compound; symmetry; case; functional; remark; result
gas-phase reaction WCl5(NH3) → WCl5 + NH3; -; -; r2SCAN-D4//PBE0-D3(BJ); "this method missed its lab check; spin-orbit coupling is treated only roughly"; bond dissociation enthalpy (BDE) at 298 K 112.1 kJ/mol
Ge-doped layered hexagonal Al₀.₇₅Sc₀.₂₅N with charge-compensating cation vacancies (Ge on 6.25%, vacancies on 2.08% of cation sites), layers held flat; -; cell and ions relaxed to zero stress, single Al₃₂Sc₁₂Ge₃N₄₈ SQS cell; LDA; not checked against measurements; energy above the wurtzite phase 93.0 meV per formula unit
a vacancy of Sb in free-standing monolayer antimonene (buckled honeycomb); -; -; HSE06; "depends on the cell's size; a charge is only barely stable; such values missed their lab check"; "(1+/0) donor level above the valence band 0.06 eV; (1+/0) donor level below the conduction band 1.74 eV; CTL (+1/0) w.r.t. vacuum -5.18 eV"
amorphous HfO₂ film surface with an areal OH density of 6.7/nm²; -; "reaction O-H* + HfCp2Cl2 → O-Hf(C5H5)2Cl* + HCl (HfCp2Cl2 = dichlorobis(cyclopentadienyl)hafnium) at a full inhibitor layer of bis(dimethylamino)dimethylsilane (bound by SiMe2(NMe2)2 + H* → SiC4H12N* + C2H7N; 1.7 per nm²), less one molecule per cell,, 1.19 nm² of surface per supercell"; HSE06-D3(BJ)//r2SCAN+rVV10; "not checked against measurements; from a constrained structure, not a true saddle; one patch of a glass that a learned potential made"; "transition-state energy referenced to the reactants at infinite separation -0.06 eV; E_TS − E_IS, with the adsorbed state as initial state (IS) 1.55 eV; E_TS(inhibited) − E_TS(uninhibited), each at its best site 0.74 eV"
clean AlAs(110); -; "gain peak (mostly the umbrella of CH3 bonded to C; the lower in wavenumber of 2 such) in the infrared difference spectrum (after less before, reacting groups only, field normal to the surface, 20 cm-1 line width) of the step AsH2C(CH3)3(g) → AsHC(CH3)3* + H* (at two bonded surface atoms (bare Al and bare As)), computational cell 1.4 nm² in area"; r2SCAN+rVV10; the product may have lower forms; harmonic vibrational frequency 1371 1/cm
β-Si₃N₄(101̄0) (NH₂: 4.5 nm⁻², NH: 4.5 nm⁻²); -; etch step (*N)3Si(OH) + H2O(g) → (*N)2Si(OH)2 + *NH (H2O breaking the Si-N back bond), simulation box with 1.32 nm² in-plane area; r2SCAN+rVV10; -; "pre-reaction highest occupied energy level of the slab with respect to vacuum -4.98 eV; vacuum-aligned LUMO level of the starting slab -0.76 eV"
Si₃₀B₈O₇₂ glass (a borosilicate with cation ratio B:Si = 4:15); -; reaction Si-O + HF → Si-F + H-O of one molecule with one Si-O bond, one site chosen for a low-lying TS, d(Si–O) = 1.63 Å, ∠Si–O–Si = 133°, 4 O on the attacked Si, 2 Si on the leaving O; transition-state theory on r2SCAN+rVV10; "not checked against measurements; the glass is a bond-switching model; no tunnelling or back reaction"; decadic logarithm of the kinetic prefactor in s⁻¹ with the zero-point vibrational term at 900 °C 12.2
amorphous InGaO_x (In/Ga = 1/2); -; "In atom (bonded to 5 O; 2.15 Å from the defect) at an O vacancy (charge 0; the missing O was bonded to 4 In; nearest metals In at 1.9 Å, In at 2.1 Å, In at 2.2 Å, Ga at 3.3 Å and In at 3.6 Å)"; r2SCAN; "such values missed their lab check, which had only other elements; a learned potential made the glass"; "¹¹⁵In quadrupolar coupling constant C_Q -153 MHz; quadrupolar asymmetry parameter η_Q 0.86"
an adlayer of atomic Cl on Si-terminated IrSi(011) (axes b < a < c); -; 1.57 nm² cell; RPBE//rev-vdW-DF2; not checked against measurements; E_form per adsorbate (mean, 10.2 nm⁻², Cl₂(g) reference) -1.28 eV
CH₃O(ads) → HCHO(ads) + H(ads) on Si-terminated PtSi(011) (axes b < a < c); -; -; optB88-vdW//rev-vdW-DF2; not checked against measurements; reaction energy at infinite separation of the adsorbed species 0.18 eV
gaseous GaF2I⁻; -; doublet, anion of: difluoroiodogallium; ωB97X-D3(BJ); -; "central atom–ligand distance d(Ga–F) 1.818 Å; Ga–I distance 2.629 Å; bond angle ∠(F–Ga–F) 106 °; angle F-Ga-I 108 °"
LaRh₃Ga₂; P6/mmm, No. 191; cell and coordinates from the r²SCAN meta-GGA; HSE06 + Boltzmann transport with a constant mean free path; "the same calculation in r2SCAN missed its lab check; may not be converged; so anisotropic that a polycrystal's value can lie far from the mean"; "single-band carrier concentration at 295 K from the absolute value of the mean R_H 2.15 ×10²² cm⁻³; 295 K Hall mobility per nm of MFP 2.47 cm2/V·s"
Si dangling bond back-bonded to three O atoms near the Si(001)/SiO₂ interface, model 2; -; 2.6 Å into the amorphous SiO2 from interface 1, total charge 0, reaction: Si-H → bare Si + H on a nearby anion; HSE06; "one path at one site in one model; the products have a lower arrangement; this method missed its lab check"; "reverse energy barrier 0.90 eV; energy difference between final and initial states, E_f − E_i 2.73 eV"
amorphous SiOCN with 11% H (modelled as Si40O40N18C10H14); -; reaction Si-C + H2 → Si-H + H-C of one molecule with one Si-C bond, at one 1.99 Å bond picked for a low transition state, with the attacked Si bonded to 2 O, 1 N and 1 C, and the leaving C to 4 Si at angles of 101°, 109° and 119° to the bond; transition-state theory on r2SCAN+rVV10; "not checked against measurements; the glass is a bond-switching model; other bonds change too; no tunnelling or back reaction"; decadic logarithm of the kinetic prefactor in s⁻¹ with the zero-point vibrational term at 900 °C 9.3
pristine ruthenium (0001) substrate; -; intact adsorbed acetylacetone (enol), 0.99 nm⁻² coverage; r2SCAN on r2SCAN+rVV10 geometries; -; surface work function in the presence of the adsorbate 3.90 eV
Si (elemental silicon); Fd3̄m, No. 227; interstitial Ar at the extrinsic stacking fault on (111), 0 charge state, referenced to its preferred site in the bulk; PBEsol on rescaled r2SCAN geometries (VASP); not checked against measurements; "site energy at 1.3 Å from the fault center with 1 Si neighbors -0.259 eV; site energy at 3.1 Å from the fault center with 6 Si neighbors -1.582 eV"
Si dangling bond (backed by two Si and one O) with As in place of the Si near the interface of HfO2/SiO2 on Si(001); -; d = 0.6 Å into Si, interface 1: upper Si(001)/SiO₂; r2SCAN; "one site in one model; not checked against measurements"; passivation reaction energy (negative if exothermic) exchanging atoms with grey As and Si (Fermi level at mid-gap of Si) 0.00 eV
4H-carborundum; P6₃mc, No. 186; N-Ti pair (Nᵢ–Ti_Si), 4H polytype, charge -1, Cs symmetry, local vibrational mode: the highest of 4, an asymmetric C-N-Si stretch; HSE06 at r2SCAN's lattice; -; harmonic frequency 1450 1/cm
alpha-quartz silicon(IV) oxide; -; Ir-for-Si substitution (Ir_Si), μ_tot(q = +1) = 2 μB, μ_tot(q = 0) = 3 μB, q = +1 in a metastable atomic configuration; HSE06; such energies were too low in their lab check; "photon energy of vertical emission on electron capture at charge +1, if radiative 4.79 eV; vertical photoionization energy for electron emission from charge state 0 7.22 eV; photon energy of vertical emission on hole capture at charge 0, if radiative 0.60 eV; vertical optical transition energy for hole ionization at q = +1 3.03 eV"
Cl-covered Si(001)-2×1; -; neutral Sn atom on Si's site, 2.36 nm² cell; RPBE//r2SCAN+rVV10; r2SCAN+rVV10 missed its lab check; energy of the atom in the sixth layer relative to the ninth layer -0.01 eV
cyclo-C(C)CCHCHCH adsorbed on Rh(211); -; -; r2SCAN+rVV10//rev-vdW-DF2; "the same calculation in rev-vdW-DF2 missed its lab check; the slab's lower magnetic state isn't used"; energy of formation from CH₄(g) and H₂(g) 6.52 eV
oxidative addition of NH₃ to Ir(acac)(CO)₂ to form IrH(acac)(NH₂)(CO)₂ in the gas phase; -; acac: acetylacetonate; transition-state theory with Eckart tunneling on r2SCAN-D4//ωB97X-D3(BJ); "the same calculation in ωB97M-V missed its lab check on rates; may be far slower at low pressure"; "log10 of the bimolecular rate constant in cm³/(molecule·s) at 100 °C (high-pressure limit) -32.1; log10 of the bimolecular rate constant in cm³/(molecule·s) at 200 °C (high-pressure limit) -28.0; log10 of the bimolecular rate constant in cm³/(molecule·s) at 300 °C (high-pressure limit) -25.2; log10 of the bimolecular rate constant in cm³/(molecule·s) at 400 °C (high-pressure limit) -23.2"
cubic BN; -; Zn substitutional on B, ground-state configuration in each charge state; HSE06; "a charge isn't stable at this strain; not checked against measurements"; strain-induced change in formation energy of the defect in charge state +1 with the Fermi level at the valence band maximum, most favourable orientation, (001) biaxial strain of +2% -648 meV
Ge (germanium); -; F-Sn pair (Fᵢ–Sn_Ge), at the measured lattice, charge -1, atom: Ge with 3 Ge at 2.42 to 2.45 Å, 1 Sn at 2.58 Å and 1 F at 2.94 Å, 2.6 Å from the defect; HSE06 ΔSCF on r2SCAN geometries; "such values missed their lab check; one k-point can split like atoms by about 0.3 eV"; ΔE_B(Ge 2p) relative to the perfect crystal -0.46 eV
loss of H⁻ from gaseous RuHCl₃⁻ to give RuCl₃; -; -; ωB97M-V//ωB97X-D3(BJ); "not checked against measurements; a ground state's spin is unsure"; 0 K dissociation energy 5.09 eV
Al(110) slab, initially bare, with S surface coverage of 2.2 atoms per square nanometre; -; reaction H2S(g) → S(surface) + H2(g), periodic surface cell, 0.90 nm² in area; rev-vdW-DF2//r2SCAN+rVV10; r2SCAN+rVV10 missed its lab check; avg. reaction energy, zero to current coverage -1.67 eV
amorphous Ga-Zn oxide (Ga:Zn = 1:1); -; "O atom (bonded to 1 Ga and 3 Zn; 2.96 Å from the defect) at an O vacancy (charge +2; the missing O was bonded to 1 Ga and 3 Zn; nearest metals Ga at 2.1 Å, Zn at 2.2 Å, Zn at 2.2 Å, Zn at 2.2 Å and Ga at 3.0 Å)"; LAK on r2SCAN geometries; "such values missed their lab check; a learned potential made the glass; includes a lasting rearrangement of the glass; the sign means little, as η is near 1"; ¹⁷O QCC (C_Q) -1.66 MHz
F_O in amorphous In-Ga-Zn-O (In:Ga:Zn = 2:3:1); -; 3-fold O site, pre-defect distances 1.86/1.87 Å to Ga and 2.30 Å to In; HSE06; "a learned potential made the glass; not checked against measurements; one site in one model"; "V_O filling energy per ½F₂ (charge 0 vacant, +1 occupied, ε_F at the CBM, negative if energy is released) -4.46 eV; V_O filling energy per ½F₂ (charge +2 vacant, +1 occupied, ε_F at the CBM, negative if energy is released) -4.65 eV"
TaP (tantalum monophosphide); I4₁md, No. 109; free-standing 0.65 nm thick (112) film, asymmetric slab of 6 atomic layers, Ta-terminated top surface, T = 300 K, transport along [11̄0]; PBEsol + non-self-consistent spin-orbit coupling on rescaled r2SCAN geometries; "not checked against measurements; functionals differ widely on its moments"; "Sharvin conductance per width G_Sh/W at a Fermi-level offset of -0.2 eV 2.92 G₀/nm; Sharvin conductance per width G_Sh/W at a Fermi-level offset of -0.1 eV 3.63 G₀/nm; Sharvin conductance per width G_Sh/W at a Fermi-level offset of +0.1 eV 2.86 G₀/nm; Sharvin conductance per width G_Sh/W at a Fermi-level offset of +0.2 eV 3.09 G₀/nm"
gas-phase reaction SiMe3(NHEt) → SiMe3 + NHEt; -; -; r2SCAN-D4//PBE0-D3(BJ); not checked against measurements; bond dissociation enthalpy (BDE) at 298 K 390.7 kJ/mol
amorphous InZnO_x (In/Zn = 1/3); -; "O atom (bonded to 1 In and 3 Zn; 3.26 Å from the defect) at an O vacancy holding one H (charge -1; as H on metal; the missing O was bonded to 1 In and 3 Zn; nearest metals Zn at 1.5 Å, Zn at 1.8 Å, In at 2.0 Å, Zn at 2.5 Å and Zn at 3.1 Å)"; r2SCAN; "such values missed their lab check; a learned potential made the glass; it may ionize in a larger cell; metals trap two of the electrons, and in HSE06 such forms are almost never as stable as charge +1; the sign means little, as η is near 1"; "¹⁷O QCC (C_Q) 3.11 MHz; quadrupolar asymmetry parameter η_Q 0.92"
hydroxylated m-ZrO₂(1̄11) surface (4.5 bridging OH/nm²); -; "reaction MoCl5 → MoCl4* + Cl* at a full inhibitor layer of (dimethylamino)trimethylsilane (bound by SiMe3(NMe2) + H* → SiC3H9* + C2H7N; 3.0 per nm²), less one molecule per cell,, 1.33 nm² of surface per supercell"; HSE06-D3(BJ)//r2SCAN+rVV10; "not checked against measurements; other bonds change too"; ΔE_rxn (separated reactants → adsorbed products) -2.35 eV